## orthorhombic TaCoPtAl (Pmma, #51)
EAM (force field) results
volume: 14.9 Å³ per atom

## SrCaF4 (P4/nmm), 2 + 2 superlattice
PET-MAD-S 1.6 (machine-learned potential) results
volume: 14.8 Å³ per atom